Crystal; Space group; Case; Theory; Exfoliation energy from HSE06 with the Tkatchenko–Scheffler correction [meV/Å^2]
InGeSe; R-3m, rhombohedral; scheme: MBD-FI, parts: layers; HSE06+TS (on r2SCAN+rVV10's structures); 18.8
ZrOTe; P4/nmm, tetragonal; scheme: MBD-FI, parts: layers; HSE06+TS (on r2SCAN+D4's structures); 36.7